RPBE on r²SCAN geometries gives substitutional bismuth on an ruthenium site in a-Ru72B28 (mean over sites) (remark: the same calculation in r2SCAN missed its lab check; a learned potential made the glass; other atoms move most in some hops; some hops end in hardly any well; some hops differ from the host atom's; only 1 site gave a value; sites were chosen for an easy hop of the host's atom) an activation energy offset from ruthenium self-diffusion by vacancy hopping (migration energy difference minus vacancy binding energy) of -1.89 eV.